{"formula": "AuCuS", "sg": "Cmcm", "xc": "HSE06", "heat of formation [eV/atom]": -0.19}
{"formula": "K2RbS4W", "sg": "No. 121", "xc": "r2SCAN", "remark": "doubtful: the cell and its end members may not have kept one structure", "enthalpy of mixing ΔH_mix from the I-43m end members K3WS4 and Rb3WS4 [meV atom⁻¹]": 0.626}